Within HSE06+D3(BJ), C<sub>2</sub>H<sub>9</sub>N<sub>4</sub>Se<sub>4</sub>P (space group Cc) is found to have a computed lowest direct band-gap energy E<sub>dir</sub> of 3.247 eV and a hole effective mass (harmonic mean over directions) of 2.390 m_e. Within r2SCAN+rVV10, AlScLa<sub>2</sub>O<sub>6</sub> (space group C2/m) is found to have a hole effective mass (harmonic mean over directions) of 1.476 m_e.